First-principles data

When the (10-1) facet of monoclinic CuAs2 in P21/c (terminated by Cu over As) is calculated with r2SCAN, the outer atoms move out from slab middle (Cu) is -1.30 Å.

When the (001) facet of scheelite lanthanum orthoniobate (terminated by 2 O over LaNb) is calculated with r2SCAN, the outer atoms move out from slab middle (O) is -0.13 Å.

When the (110) facet of orthorhombic magnesium germanium nitride (terminated by MgN over Mg) is calculated with r2SCAN, the outer atoms move out from slab middle (N) is 0.15 Å and the outer atoms move out from slab middle (Mg) is 0.11 Å.

We ran r2SCAN on the (011) surface of Ba2GeO4 in P21/c (ending in 2 O over Ba) and found that its outer atoms move out from slab middle (O) is -0.20 Å.

We ran r2SCAN+rVV10 on the (010) surface of MgHg2Se3 in Imm2 (ending in HgSe over MgSe) and found that its outer atoms move out from slab middle (Se) is 0.19 Å and its outer atoms move out from slab middle (Hg) is -0.60 Å.

We ran r2SCAN on the (100) facet of tetragonal W3P in I-42m (terminated by W over P, 2 W and 2 W) and found that its outer atoms move out from slab middle (W) is -0.28 Å.

We ran r2SCAN+rVV10 on the (11-1) facet of triclinic C12H8Hg2I4N6 in P-1 (terminated by H (out of CH3) over CH2 (out of CH3) and 2 C) and found that its outer atoms move out from slab middle (H) is 0.02 Å.

We ran r2SCAN on the (100) facet of monoclinic La4Ni2Zn3 in P2/m (terminated by half a layer of Zn over La) and found that its outer atoms move out from slab middle (Zn) is -0.43 Å.

When the (001) facet of orthorhombic manganese aluminum germanide in Pnma (terminated by Al over Ge) is calculated with r2SCAN, the outer atoms move out from slab middle (Al) is -0.02 Å.

When the (101) surface of beta-BaZn2As2 in I4/mmm (ending in half a plane of Ba over Zn) is calculated with r2SCAN, the outer atoms move out from slab middle (Ba) is -0.39 Å.

We ran r2SCAN+U on the (010) facet of orthorhombic MgVO3 in Cmcm (terminated by O over MgV) and found that its outer atoms move out from slab middle (O) is -0.03 Å.

We ran r2SCAN on the (101) facet of orthorhombic dicalcium germanide in Pnma (terminated by CaGe over Ca) and found that its outer atoms move out from slab middle (Ca) is 0.14 Å and its outer atoms move out from slab middle (Ge) is -0.25 Å.

We ran r2SCAN on the (210) facet of rock-salt mercury(II) selenide in Fm-3m (terminated by HgSe over HgSe) and found that its outer atoms move out from slab middle (Hg) is -0.19 Å and its outer atoms move out from slab middle (Se) is 0.08 Å.

When the (001) facet of orthorhombic TlTaS3 in Pnma (terminated by S over Tl) is calculated with r2SCAN, the outer atoms move out from slab middle (S) is 0.04 Å.

We ran r2SCAN on the (102) facet of orthorhombic UMoC2 in Pnma (terminated by U over C, U and MoC2) and found that its outer atoms move out from slab middle (U) is -0.07 Å.

When the (0001) facet of trigonal LiYCu2P2 in P-3m1 (terminated by half a layer of Li over Cu) is calculated with r2SCAN, the outer atoms move out from slab middle (Li) is -0.15 Å.

We ran r2SCAN on the (100) facet of tetragonal Sr2SiO3Cl2 in I4/m (terminated by half a layer of Sr4O4Cl2 over Si) and found that its outer atoms move out from slab middle (O) is -0.09 Å, its outer atoms move out from slab middle (Sr) is -0.27 Å and its outer atoms move out from slab middle (Cl) is -0.19 Å.

We ran r2SCAN on the (101) surface of Y2Pd5Si2 in P4/mmm (ending in half a plane of YPd over Pd) and found that its outer atoms move out from slab middle (Pd) is -0.25 Å and its outer atoms move out from slab middle (Y) is -0.32 Å.

When the (10-10) facet of trigonal Mg3Nb6O11 in P-3m1 (terminated by half a layer of O over MgO) is calculated with r2SCAN, the outer atoms move out from slab middle (O) is -0.06 Å.

We ran r2SCAN on the (120) facet of orthorhombic Cu2MnSiS4 in Pmn21 (terminated by CuS over MnS and S) and found that its outer atoms move out from slab middle (Cu) is -0.54 Å and its outer atoms move out from slab middle (S) is 0.02 Å.

We ran r2SCAN on the (10-10) facet of trigonal SrAs2O6 in P-31m (terminated by half a layer of SrO2 over As) and found that its outer atoms move out from slab middle (O) is 0.00 Å and its outer atoms move out from slab middle (Sr) is -0.09 Å.

When the (111) surface of BaZn2Si2O7 in Cmcm (ending in Ba over 2 O) is calculated with r2SCAN, the outer atoms move out from slab middle (Ba) is -0.13 Å.

We ran r2SCAN on the (110) facet of tetragonal V2O(PO4) (terminated by half a layer of V2O4 over OP, V2O4 and OP) and found that its outer atoms move out from slab middle (V) is -0.35 Å.

We ran r2SCAN+rVV10 on the (101) facet of tetragonal Rb2HgSnTe4 in I-42m (terminated by half a layer of RbSn over Te) and found that its outer atoms move out from slab middle (Rb) is 0.22 Å and its outer atoms move out from slab middle (Sn) is -0.98 Å.

We ran r2SCAN on the (10-14) facet of rhombohedral Sc2AsS in R-3m (terminated by Sc2AsS over Sc2AsS) and found that its outer atoms move out from slab middle (Sc) is -0.15 Å, its outer atoms move out from slab middle (As) is 0.20 Å and its outer atoms move out from slab middle (S) is 0.05 Å.

We ran r2SCAN+rVV10 on the (10-10) surface of BaMg2P2 in P-3m1 (ending in half a plane of Ba over MgP) and found that its outer atoms move out from slab middle (Ba) is -0.06 Å.

We ran r2SCAN on the (110) facet of tetragonal hafnium titanate in I41md (terminated by 2 O over HfTi) and found that its outer atoms move out from slab middle (O) is 0.05 Å.

When the (011) surface of CHKN2 in P212121 (ending in H over H and N) is calculated with r2SCAN+rVV10, the outer atoms move out from slab middle (H) is 0.26 Å.

We ran r2SCAN on the (101) facet of tetragonal CaCu2Ge2 in I4/mmm (terminated by half a layer of Ca over Cu) and found that its outer atoms move out from slab middle (Ca) is -0.32 Å.

We ran r2SCAN on the (23-52) facet of rhombohedral Ag7ZnF12 in R-3 (terminated by F (out of Ag3ZnF4) over F, F, Ag2F2, Ag3ZnF3 (out of Ag3ZnF4) and Ag2F2) and found that its outer atoms move out from slab middle (F) is -1.55 Å.

When the (11-1) facet of monoclinic C6H8CdN10O4 in C2/c (terminated by H (out of NH) over H (out of CH), N (out of ON), Cd, O (out of ON), C (out of CH), CO, N (out of NH) and NH2) is calculated with r2SCAN+rVV10, the outer atoms move out from slab middle (H) is -1.86 Å.

When the (11-20) facet of rhombohedral Ho7PtI12 in R-3 (terminated by I over I) is calculated with r2SCAN+rVV10, the outer atoms move out from slab middle (I) is -0.06 Å.